Computed values

amorphous HfO2 with 6.7 OH per nm², surface Hf atom (bonded to 6 O, and to Cl of the adsorbate; 3.3 Å below the adsorbate-free surface's top heavy atom) beside intact adsorbed GaCl3, coverage 0.84 per nm² by HSE06 ΔSCF on r2SCAN+rVV10 geometries (remark: its lab check passed, but had no case like this; one small patch, and a learned potential made the glass; a bond of the surface opens; less sure for a transition metal in a compound) → Hf 4f7/2 chemical shift referenced to the substrate's own Hf 4f7/2 line 0.32 eV
a-Si2N2O carrying 1.7 NH2, 3.4 OH and 3.4 NH groups per square nanometre, Hf atom (bonded to 4 Br, and to 2 N of the surface) of intact adsorbed HfBr4, surface coverage 0.85 nm⁻² by r2SCAN ΔSCF on r2SCAN+rVV10 geometries (remark: not checked against measurements; one small patch, and a learned potential made the glass; the surface is metastable, as it has a lower form; less sure for a transition metal in a compound) → Hf 4f7/2 chemical shift referenced to the hafnium atom bonded to 4 Br in the free HfBr4 molecule -1.76 eV, initial-state component of the Hf 4f7/2 binding energy shift with respect to Hf coordinated by 4 Br atoms in gaseous HfBr4 -0.89 eV, final-state relaxation contribution to the Hf 4f7/2 chemical shift from hafnium bonded to 4 bromine atoms in the free HfBr4 molecule -0.87 eV